We ran r2SCAN+U on KV(HPO3)2 in Cmc21 and found that its magnetic moment at the V site is 1.56 μB. We ran r²SCAN on Li2AgF6 in P42/mnm and found that its principal EFG component V$_{zz}$ at the Li site is 0.061 ×10²¹ V/m², its asymmetry parameter of the electric field gradient at Li is 0.61, its magnitude of C$_Q$(Li) is 0.059 MHz, its highest pure quadrupole resonance frequency of lithium is 0.031 MHz, its principal EFG component V$_{zz}$ at the Ag site is -19.5 ×10²¹ V/m² and its asymmetry parameter of the electric field gradient at Ag is 0.17. We ran r²SCAN on SnCu$_2$S$_3$ in Imm2 and found that its principal EFG component V$_{zz}$ at the Cu site is 2.20 ×10²¹ V/m², its asymmetry parameter of the electric field gradient at Cu is 0.49, its magnitude of C$_Q$(Cu) is 11.7 MHz, its highest pure quadrupole resonance frequency of copper is 6.08 MHz, its principal EFG component V$_{zz}$ at the Sn site is -10.0 ×10²¹ V/m² and its asymmetry parameter of the electric field gradient at Sn is 0.55. When In$_5$Ru$_6$Nb in Cmmm is calculated with r²SCAN, the CIELAB lightness L* is 76, the CIELAB a* is 0.00, the color parameter b* is -3 and the colour coordinate C* (CIELAB) is 3. We ran r2SCAN+rVV10 on AcPm$_2$K$_3$Se$_6$ in C2/m (remark: 4f levels left out) and found that its ΔE$_{hull}$ is 7 meV/atom, its D$_{calc}$ is 4.89 g/cm3 and its formation energy with SOC is -2.045 eV/atom. When CuLaSe$_2$ in P3m1 is calculated with r2SCAN + SOC, the r2SCAN band gap with spin-orbit coupling is 1.52 eV. When MoNb$_{15}$ in Cmmm is calculated with r²SCAN, the modulus of rigidity is 21.8 GPa, the Young modulus is 62.7 GPa, the Poisson ratio is 0.44, the D$_{calc}$ is 8.66 g/cm3, the K is 179 GPa and the elastic anisotropy index Aᵁ is 6.3. We ran r²SCAN on FeSnOS in P4/nmm and found that its principal EFG component V$_{zz}$ at the Fe site is 4.97 ×10²¹ V/m², its asymmetry parameter of the electric field gradient at Fe is 0.18, its principal EFG component V$_{zz}$ at the Sn site is -12.3 ×10²¹ V/m², its asymmetry parameter of the electric field gradient at Sn is 0.01, its principal EFG component V$_{zz}$ at the O site is -3.70 ×10²¹ V/m² and its asymmetry parameter of the electric field gradient at O is 0.07. We ran HSE on InGeWO$_6$ in P4$_2$nm and found that its theoretical smallest direct gap is 2.29 eV. We ran r²SCAN on Mg5NiAg4 in P4/mmm and found that its real part of the relative permittivity at 633 nm is -11 and its imaginary relative permittivity (2nk) at 633 nm is 16. We ran r2SCAN+rVV10 on BS in R3m and found that its 11 component of the elastic stiffness tensor in Voigt notation is 332 GPa, its 12 component of the elastic stiffness tensor in Voigt notation is 41.8 GPa, its 13 component of the elastic stiffness tensor in Voigt notation is 6.6 GPa, its 33 component of the elastic stiffness tensor in Voigt notation is 36.2 GPa, its 44 component of the elastic stiffness tensor in Voigt notation is 10.0 GPa and its 14 component of the elastic stiffness tensor in Voigt notation is 2.5 GPa. We ran r²SCAN on Mo2Co5Ir in Amm2 and found that its modulus of rigidity is 127 GPa, its Young modulus is 324 GPa, its Poisson ratio is 0.27, its D$_{calc}$ is 11.6 g/cm3, its K is 237 GPa and its elastic anisotropy index Aᵁ is 0.14. When ThP$_2$O$_7$ in Pa-3 is calculated with r²SCAN, the volume per atom is 18.1 Å³/atom. When GaLi$_2$BS$_4$ in I-4 is calculated with r²SCAN, the avg. Bader charge (Li) is 0.89 e, the avg. Bader charge (Ga) is 1.30 e, the avg. Bader charge (B) is 1.65 e and the avg. Bader charge (S) is -1.18 e. We ran r²SCAN on Al$_2$FeMn in Pmmm and found that its ε$_2$^inter(0.5 eV) is 31, its ε$_2$^inter(0.75 eV) is 38, its ε$_2$^inter(1 eV) is 23, its ε$_2$^inter(1.25 eV) is 22, its ε$_2$^inter(1.5 eV) is 21 and its ε$_2$^inter(2 eV) is 18. We ran r2SCAN + SOC on CdHgGeSe$_4$ in I-4 and found that its r2SCAN band gap with spin-orbit coupling is 1.04 eV.